First-principles data

RhInSn2 [Cmcm] by r2SCAN meta-GGA => average volume of rhodium atoms by Bader partitioning 20.5 Å3, average volume of indium atoms by Bader partitioning 21.1 Å3, average volume of tin atoms by Bader partitioning 22.2 Å3